Computed values

r2SCAN+rVV10 run on free-standing (-111) slab of monoclinic (P21/c) ZrO₂ with 6 cation layers, 2×1 cell, bare, doped with 2 La for Zr and 1 O vacancy per 89 Å² cell, dopants in the middle layers (remark: not checked against measurements) finished: site-averaged lanthanum effective coordination number = 6.25, average La bond length = 2.379 angstrom, mean Bader charge qB of lanthanum = 2.14 e, closest La···La contact distance = 3.77 angstrom, minimum distance r_min from La to the O vacancy site = 1.65 angstrom, average bond vector change in regions remote from the dopants = 0.02 angstrom
r2SCAN+rVV10 run on free-standing (101) slab of tetragonal (P42/nmc) Hf₀.₅Zr₀.₅O₂ with 6 cation layers, indexed on a 3.6 × 3.6 × 5.2 Å cell, Hf and Zr in alternate planes, bare, doped with 1 La for Hf and 1 F for O per 45 Å² cell, dopants in the second cation layer (remark: not checked against measurements; includes a move of the F to the surface) finished: site-averaged lanthanum effective coordination number = 7.9, average La bond length = 2.431 angstrom, mean Bader charge qB of lanthanum = 2.15 e, ⟨CN⟩(F–cation) = 3, average F bond length = 2.250 angstrom, mean Bader charge qB of fluorine = -0.80 e